tetragonal silver indium selenide AgIn5Se8 (P-42m), Ni-for-In substitution (NiIn), at (0.5, 0.5, 0.5) on the 1b Wyckoff position; r2SCAN+rVV10 with HSE06 band edges (remark: further charges may be stable); number of unpaired electrons (q = -1): 2
fcc copper, dilute Ti impurity; r²SCAN (remark: it replaces Cu); solution enthalpy referenced to the pure solute element: 0.36 eV; dissolution energy at saturation: 0.81 eV; volume change: 5.3 Å³ per solute atom; strongest solute–vacancy binding energy among neighboring sites: 0.09 eV